According to LDA, a sheet of WS2 has an E_vac − E_CBM of 3.95 eV.
According to r2SCAN+rVV10, a 2D slab of In2SeS (two layers, turned 180°, Se over a hollow) (remark: doubtful) has an E_vac − E_CBM of 4.70 eV.
According to r2SCAN+rVV10, a 2D slab of MoSe2 (two layers, parallel, Se over Mo) (remark: doubtful) has an E_vac − E_CBM of 4.07 eV.
According to HSE06@PBE, a 2D slab of InS (two layers, turned 180°, S over S) has an E_vac − E_CBM of 4.37 eV.
According to LDA, a 2D slab of SiSSe (two layers, turned 180°, Se over Si) (remark: doubtful) has an E_vac − E_CBM of 5.79 eV.
According to PBE+D3(BJ), a 2D slab of GaInSe2 (two layers, parallel, Se over a hollow) (remark: doubtful) has an E_vac − E_CBM of 4.72 eV.
According to vdW-DF-C09, a 2D slab of BiSbSe3 (remark: doubtful) has an E_vac − E_CBM of 4.89 eV.
At the HSE03 level, a 2D slab of GeSSe (remark: doubtful) shows an E_vac − E_CBM of 5.74 eV.
According to rev-vdW-DF2, a 2D slab of MoTe2 (two layers, turned 180°, Te over Te) has an E_vac − E_CBM of 4.01 eV.
At the HSE06@PBE level, a 2D slab of Tl2O (two layers, turned 180°, Tl over a deeper Tl) shows an E_vac − E_CBM of 3.94 eV.
According to PBE+D3(BJ), a 2D slab of WSSe (two layers, parallel, S over Se) (remark: doubtful) has an E_vac − E_CBM of 3.27 eV.
At the r2SCAN+D3(BJ) level, a 2D slab of HgPbTe2 (two layers, parallel, Te over Te) (remark: doubtful) shows an E_vac − E_CBM of 4.69 eV.